Formula	Case	Theory	Remark	Result
bixbyite Dy2O3	Re_Dy center, substitutional site 8a, coordination number 6 with O ligands, mean bond length at the site 2.28 Å	hybrid DFT (HSE06)	spin-orbit coupling matters here, and is left out; less sure for a partly filled d or f shell; the host's gap may be too narrow	(0/+) CTL above the VBM 4.57 eV; (0/+) CTL below the CBM 0.89 eV
substitutional Al–S vacancy complex, with Al at the W site, in freestanding monolayer 2H-WS2	-	hybrid DFT (HSE06)	such sites, shapes and spins missed their lab check	d_min(Al–S) in charge state +1 2.28 angstrom; Bader charge on Al (q = +1) 2.34 e; spin magnetic moment per supercell, charge state 0 1 μ_B; d_min(Al–S) in charge state 0 2.29 angstrom; Bader charge on Al (q = 0) 2.35 e; spin magnetic moment per supercell, charge state -1 0.0 μ_B
In-Ga-Zn oxide (amorphous, 1:3:2 metal atomic ratio)	In atom (bonded to 4 O; to 5 O without the defect; 2.63 Å from the defect) at interstitial H (charge -1; as a hydroxyl; nearest metals Ga at 2.4 Å, Zn at 2.5 Å, In at 2.6 Å, Zn at 2.8 Å and Zn at 2.8 Å)	DFT (r2SCAN)	not checked against measurements; a learned potential made the glass; metals trap two of the electrons, and in HSE06 such forms are almost never as stable as charge +1; without the cell's charged background, about 0.2 eV higher per unit of positive charge; with the core hole its sign may differ	initial-state In 1s core-level binding energy shift relative to the In average in the defect-free film 0.61 eV; defect-induced initial-state shift in the In 1s binding energy of the same atom 0.56 eV
clean Ir(111)	band of the Ir-C stretch of CH3 bonded to Ir (one mode per cell) at the reacting site before the step Me* + H* → CH4 (earlier: CH4 dissociates at a bond to H), simulation cell of 1.0 nm²	rev-vdW-DF2	not checked against measurements	infrared intensity per cell for polarization perpendicular to the surface 0.1 km/mol
amorphous Ru30Al45N25 (a-Ru30Al45N25)	melted and then quenched	r2SCAN on PBEsol geometries	its elements have begun to separate, so it may depend on the cell's size; not fully relaxed; a learned potential made the glass	DOS at E_F 0.38 states/(eV atom)
beta-N4Si3	nearest-neighbor C_N–H_i pair, N site surrounded by 3 Si atoms averaging 1.74 Å away, m_tot(q = -1) = 1 μB, m_tot(q = -2) = 0 μB, q = -2 not in its ground-state configuration	DD-r2SCAN	one charge is never the lowest (negative U); the pair isn't bound at some charges	offset ΔQ of the potential energy curve minima for charge states -1 and -2 2.56 amu^½ Å; maximum displacement of any atom between the q = -1 and q = -2 geometries 0.28 angstrom
perovskite (SrZrO3)_8 cell with Zn occupying 1 and Ta occupying 2 of the Zr positions	lowest-energy config. found, stress = 0, SG P-1, pseudocubic a ≤ b ≤ c	r2SCAN+rVV10	not checked against measurements	cell length a 4.053 angstrom; unit-cell edge length b 4.063 angstrom; unit-cell edge length c 4.070 angstrom; unit-cell volume per formula unit (V/Z) 67.02 Å3; average bond angle at anions shared by neighboring octahedra 158.2 degrees; maximum deviation from 90° of the angles between lattice vectors 0.2 degrees
6-cation-layer rutile (P42/mnm) SnO2(110) slab in vacuum	p(2×1), clean surfaces, 1 Ti on Sn sites per 43 Å², dopants one cation layer below the surface	LDA on r2SCAN+rVV10 geometries	the same calculation in r2SCAN+rVV10 missed its lab check	Ti seg. energy vs. mid-film position (favorable when negative) -0.074 eV per Ti